Calculated properties

(111) superlattice composed of the perovskites SrTiO3 and CaZrO3, 3/1 cation-layer sequence, fully relaxed, R3 symmetry, pseudocubic axes in ascending order a ≤ b ≤ c by PBEsol (remark: the same calculation in r2SCAN+rVV10 missed its lab check; the cell is polar, so this may be a frozen ferroelectric's response; omits the quantum motion that keeps real SrTiO3 non-polar) -> soft-mode fraction of the ionic dielectric constant along b 0.20, relative weight of the soft mode in the phonon part of the permittivity (E ∥ c) 0.20